{"compound": "Ti(N(CH3)2)2N adsorbed on N/Ti-terminated TiN(100)", "method": "rev-vdW-DF2", "d(Ti_ads–N_surf), shortest [angstrom]": 1.97, "shortest Ti-Ti bond length at the adsorbate/surface interface [angstrom]": 2.74, "d(N_ads–Ti_surf), shortest [angstrom]": 1.89, "longest Ti-N bond length in the adsorbate [angstrom]": 2.09, "longest C-N bond length in the adsorbate [angstrom]": 1.47}